With r2SCAN, we obtain for Ge at the Ga site near the cation-terminated In0.5Ga0.5As(001) interface with Al2O3 on top (3.6 Å into the In0.5Ga0.5As from interface 1, the upper cation-terminated (001) face of In0.5Ga0.5As against Al2O3) (remark: one site in one model; shallow levels aren't counted) a stable charge across the gap of In0.5Ga0.5As of 1 e.